DFT-r2SCAN gives La7Ga3N2 (Cmmm) a formation energy from the elements of -0.85 eV per atom. r2SCAN+rVV10 gives Rb₂MnTe₂ (Ibam, No. 72) an average net Bader charge per Rb atom of 0.78 e, an average net Bader charge per Mn atom of 0.89 e and an average net Bader charge per Te atom of -1.22 e. DFT-r2SCAN predicts that ordered Hf₀.₅Ti₀.₅Pt₃ (P4/mmm, No. 123) has a principal EFG component V_zz at the Ti site of 0.06 ×10²¹ V/m², a Ti quadrupolar asymmetry parameter η_Q of 0.00, a Ti quadrupolar coupling magnitude of 0.339 MHz and a highest pure quadrupole resonance frequency of titanium of 0.073 MHz. DFT-r2SCAN predicts that Mg2Ni7Al12 (P-6) has an average QTAIM atomic volume of Mg of 5.9 Å^3, an average QTAIM atomic volume of Ni of 25.4 Å^3 and an average QTAIM atomic volume of Al of 8.2 Å^3. r2SCAN+rVV10 predicts that AgW6Te6 (C2/m) has a N(E_F) of 0.24 per eV per atom. DFT-r2SCAN predicts that Hf₄Mn (I4/m, No. 87) has a plasma frequency of 3.26 eV, a v_F,rms of 3.13 ×10⁵ m/s, a product of resistivity and mean free path of 15.6 ×10⁻¹⁶ Ω m², a minimum plasma energy ħω_p of 2.75 eV, an ω_p,max of 4.10 eV and a resistivity scaling figure of merit ρλ for the best axis of 10.3 ×10⁻¹⁶ Ω m². DFT-r2SCAN predicts that Ti₃CNS (P3̄m1, No. 164) has a resistivity–mean free path product along the worst axis of 21.8 ×10⁻¹⁶ Ω m². DFT-r2SCAN predicts that NbNi₂Ir (P4/mmm, No. 123) has a reflectivity at 450 nm of 62 %, a reflectivity at 550 nm of 68 %, a reflectivity at 633 nm of 66 % and a reflectivity at 650 nm of 66 %. DFT-r2SCAN gives Ca8Au2Sn (C2/m) a hyperbolic spectral bandwidth Δ(ħω) of 0.00 eV and an average interband ε₂ between 800 and 2500 nm of 34. r2SCAN+rVV10 gives LiAgI₂Br₆ (P1̄, No. 2) a principal EFG component V_zz at the I site of 148 ×10²¹ V/m², an I quadrupolar asymmetry parameter η_Q of 0.09, an I quadrupolar coupling magnitude of 2470 MHz and a highest pure quadrupole resonance frequency of iodine of 740 MHz. DFT-r2SCAN predicts that PtSi (R3̄m, No. 166) has a modulus of elasticity in shear of 33.3 GPa, a Young's modulus E of 93.9 GPa, a Poisson ratio (ν) of 0.41, a ρ_calc of 11.5 g/cm^3, a bulk modulus of 172 GPa and a Ranganathan–Ostoja-Starzewski anisotropy index of 9.8. As measured, PtSi (MnP type, Pnma) has a density of 12.394 g/cm³ (X-ray density). DFT-r2SCAN gives Ba20Al5Ru7O44 (Pm) an occupation n_2p per O atom of 5.1 and an O 2p-band center vs. E_F (occupied states) of -3.43 eV. r2SCAN+U predicts that Ce₂PuO₄Se (P4/mmm, No. 123) has an effective mass of conduction electrons within the a–b plane of 17 m_e and a m_e* along c of 11 m_e. DFT-r2SCAN predicts that Sc₅Au₂Sb (I4/mcm, No. 140) has a N(E_F) with SOC of 0.90 per eV per atom. r2SCAN+rVV10 shifted to the HSE06 gap predicts that Tl2SeBr6 (I4/m) has a theoretical excess of the optical onset over the energy gap of 0.31 eV, an E_onset (direct absorption, α = 10/μm) of 2.74 eV, a direct absorption coefficient at 589 nm of 0.00 per μm and a photovoltaic efficiency limit of a 0.5 μm film from direct optical transitions of 8.8 %. DFT-r2SCAN gives Pr₁₁Ni₄In₉ (Cmmm, No. 65) a principal EFG component V_zz at the Ni site of 7.11 ×10²¹ V/m², a Ni quadrupolar asymmetry parameter η_Q of 0.55, a Ni quadrupolar coupling magnitude of 27.8 MHz and a highest pure quadrupole resonance frequency of nickel of 14.6 MHz. DFT-r2SCAN predicts that 119Sn Mössbauer spectroscopy of Mg₄Ga₅Sn (P4/mmm, No. 123) has an isomer shift (IS) at the Sn site relative to CaSnO₃ or SnO₂ of 2.79 mm/s, a ΔE_Q(Sn) of -0.16 mm/s, a principal EFG component V_zz at the Sn site of 1.94 ×10²¹ V/m² and a Sn quadrupolar asymmetry parameter η_Q of 0.00. r2SCAN+rVV10 gives Fr₂PdBr₅ (P4/mmm, No. 123) an electron effective mass m_n* (density of states) of 1.2 m_e, a N_c at room temperature of 3.3e+19 per cm³, a splitting between the lowest CB and the next like-spin CB of 0.19 eV, an effective mass of a hole (m*_h) of 0.10 m_e, a hole DOS mass m_dh of 1.4 m_e and an effective valence band density of states (300 K) of 4e+19 per cm³. r2SCAN + SOC predicts that CsLiCaCl₄ (P2₁/m, No. 11) has a VB spin splitting of 0.00 meV, a k-linear spin-splitting coefficient of the valence band of 0.00 eV Å, a SOC-induced conduction-band spin splitting of 0.00 meV and a CB spin-splitting coefficient α of 0.00 eV Å. r2SCAN+rVV10 gives K₃SmHo₂Te₆ (C2/m, No. 12) a nearest-neighbour Ho–Te distance of 3.08 Å, a nearest-neighbour Sm–Te distance of 3.13 Å and a nearest-neighbour K–Te distance of 3.45 Å. DFT-r2SCAN predicts that La₃Zn₂ (I4/mmm, No. 139) has a formation energy from the elements of -0.27 eV per atom. DFT-r2SCAN predicts that Ag₃Au₆Ga (P2₁/m, No. 11) has an occupation n_4d per Ag atom of 9.9, an Ag 4d-band center vs. E_F (occupied states) of -4.58 eV, an occupation n_5d per Au atom of 9.7, an Au 5d-band center vs. E_F (occupied states) of -4.54 eV, an occupation n_4s per Ga atom of 1.4 and a Ga 4s-band center vs. E_F (occupied states) of -6.73 eV. DFT-r2SCAN predicts that ordered Zr₀.₅Ti₂.₅Co₂ (P4/mmm, No. 123) has a resistivity–mean free path product along the worst axis of 19.3 ×10⁻¹⁶ Ω m² and a transport spin polarisation of 39 %. DFT-r2SCAN predicts that La₅CoSn (P4/mmm, No. 123) has a nearest-neighbour La–Co distance of 3.01 Å, a d_NN(La–La) of 3.28 Å and a nearest-neighbour La–Sn distance of 3.56 Å.